Calculated properties

Within PET-OMAD-S (machine-learned potential), SnGe5Pb2 (Cmm2) is found to have a lowest Γ-point phonon frequency excluding acoustic modes (imaginary reported as negative) of 26.28 cm⁻¹.